[LDA] MoGeO₂ (C2/m), with the lattice vectors of MoSnO₂: calculated band gap = 0.00 eV
[PBEsol] MgLaZn2Ge2 (P-3m1): resistivity times mean free path, ρλ (along c) = 30.41 10⁻¹⁶ Ω m²